We ran PET-OMat-S (machine-learned potential) on monoclinic Nb$_6$Si$_2$BC in C2/m and found that its formation energy is -0.64 eV/atom.

We ran DFT (PBEsol) on tetragonal Sr$_4$Al$_2$C in I4$_1$/amd (lattice fixed to that of Sr$_4$In$_2$C) and found that its density of states within about 0.4 eV of the Fermi level is 0.914 states/eV per atom.